At the r2SCAN level, carbon on the oxygen site with added hydrogen near the interface of a-HfO2 on a-In2O3 (6.4 Å from interface 1 on the amorphous In2O3 side) (remark: one site in one model; one charge is only metastable; includes a wider rearrangement of the stack; an unsure charge correction; the same calculation in HSE06 missed its lab check) shows a transition level above valence band of amorphous In2O3 (+7/+5) of 2.54 eV and a transition level above valence band of amorphous In2O3 (+5/+4) of 5.53 eV.